CInNbTa (space group P-3m1, No. 164)
functional: r2SCAN meta-GGA
remark: metallic, and in good metals electrons carry most of the heat
electronic thermal conductivity from the Wiedemann–Franz law at 300 K: 30 W/mK
ratio of bulk modulus to shear modulus: 1.66
longitudinal sound velocity: 5.50 km s⁻¹
transverse sound velocity: 3.18 km s⁻¹
Debye sound velocity vD: 3.53 km s⁻¹
Debye temperature: 420 K
minimum phonon thermal conductivity: 1.1 W/mK

Ag2Ba2Mg3 (space group C2/m, No. 12)
functional: r2SCAN meta-GGA
average QTAIM charge of Ba: 1.08 e
average QTAIM charge of Mg: 0.45 e
average QTAIM charge of Ag: -1.75 e

TlV5S8 (space group Cm)
functional: r2SCAN meta-GGA
number of electrons in occupied 6s states per Tl atom: 1.9
centre of gravity of the occupied Tl 6s states with respect to the top of the valence band: -5.06 eV
number of electrons in occupied 6p states per Tl atom: 0.9
number of electrons in occupied 3d states per V atom: 3.7
centre of gravity of the occupied V 3d states with respect to the top of the valence band: -2.25 eV
number of electrons in occupied 3p states per S atom: 4.7

ordered Ca3Ga0.5Al0.5 (space group I4/mmm, No. 139)
functional: r2SCAN meta-GGA
ε2^inter(0.5 eV): 67
ε2^inter(0.75 eV): 43
ε2^inter(1 eV): 27
ε2^inter(1.25 eV): 17
ε2^inter(1.5 eV): 11
ε2^inter(2 eV): 5.1

AgCu3La2 (space group Fmmm, No. 69)
functional: r2SCAN meta-GGA
ε2^inter(3 eV): 8.4
ε2^inter(5 eV): 4.8

Y2Ag2Te3S (space group Cm)
functional: r²SCAN+rVV10
me*: 0.62 m_e

C7H10AgN3O3 (space group P-1, No. 2)
functional: r²SCAN+rVV10
me*: 6.10 m_e

Ir3Se2Te4 (space group C2/m, No. 12)
functional: r2SCAN meta-GGA
ε′(633 nm): 15
imaginary relative permittivity (2nk) at 633 nm: 17